r2SCAN+rVV10 with HSE06 band edges run on RuAl(110)/CaO(110) finished: Schottky barrier to the conduction band = 1.86 eV
r2SCAN with HSE06 band edges run on IrGa on InP(001) (remark: this method failed its lab check) finished: Schottky barrier to the conduction band = 0.35 eV, Schottky barrier to the valence band = 0.99 eV
r2SCAN+rVV10 with HSE06 band edges run on cubic LaS(100) on 6H SiC(101̄0) (remark: this method failed a lab check: a barrier's change between two metals on one substrate) finished: Schottky barrier to the conduction band = 1.80 eV, Schottky barrier to the valence band = 1.12 eV
r2SCAN with HSE06 band edges run on TiNi₂Ga/Si(001) interface (remark: this method failed its lab check) finished: Schottky barrier to the conduction band = 0.38 eV, Schottky barrier to the valence band = 0.74 eV
r2SCAN with HSE06 band edges run on ZrOs₂/AlN(101̄0) interface (remark: this method failed its lab check) finished: Schottky barrier to the conduction band = 2.65 eV, Schottky barrier to the valence band = 2.96 eV
r2SCAN+rVV10 with HSE06 band edges run on Pd(001)/WO₃(010) finished: Schottky barrier to the conduction band = 0.11 eV
r2SCAN with HSE06 band edges run on GdSi/β-Ga₂O₃(001) interface (remark: this method failed its lab check; 4f levels left out) finished: Schottky barrier to the conduction band = -0.31 eV, Schottky barrier to the valence band = 4.50 eV
r2SCAN+rVV10 with HSE06 band edges run on cubic ZrN(100) on ferroelectric orthorhombic HfO₂(100) (remark: this method failed a lab check: a barrier's change between two metals on one substrate) finished: Schottky barrier to the conduction band = 1.19 eV, Schottky barrier to the valence band = 4.86 eV
r2SCAN with HSE06 band edges run on Ca on GaN(10-10) (remark: this method failed its lab check) finished: Schottky barrier to the conduction band = 1.31 eV, Schottky barrier to the valence band = 1.84 eV
r2SCAN with HSE06 band edges run on TaB/BeTe(001) interface (remark: this method failed its lab check) finished: Schottky barrier to the conduction band = 1.86 eV, Schottky barrier to the valence band = 0.55 eV
r2SCAN+rVV10 with HSE06 band edges run on tetragonal Ti₅Se₄(100) on cubic Sc₂O₃(110) (remark: this method failed a lab check: a barrier's change between two metals on one substrate) finished: Schottky barrier to the conduction band = 1.57 eV, Schottky barrier to the valence band = 4.12 eV
r2SCAN+rVV10 with HSE06 band edges run on orthorhombic VB(001) on orthorhombic TiP₂S₆(100) (remark: this method failed a lab check: a barrier's change between two metals on one substrate) finished: Schottky barrier to the conduction band = 0.65 eV, Schottky barrier to the valence band = 1.68 eV
r2SCAN with HSE06 band edges run on Pt₃Sn/InP(001) interface (remark: this method failed its lab check) finished: Schottky barrier to the conduction band = 0.44 eV, Schottky barrier to the valence band = 0.90 eV
r2SCAN with HSE06 band edges run on Zr2Si on Si(110), with segregated Ir (remark: this method failed its lab check) finished: Schottky barrier to the conduction band = 0.41 eV, Schottky barrier to the valence band = 0.71 eV
r2SCAN+rVV10 with HSE06 band edges run on hexagonal Y₅Ge₃(0001) on trigonal Ge₂Sb₂Te₅(0001) (remark: this method failed a lab check: a barrier's change between two metals on one substrate) finished: Schottky barrier to the conduction band = 0.28 eV, Schottky barrier to the valence band = 0.05 eV
r2SCAN with HSE06 band edges run on Mg₃La/4H-SiC(0001̄) interface (remark: this method failed its lab check) finished: Schottky barrier to the conduction band = 1.15 eV, Schottky barrier to the valence band = 1.99 eV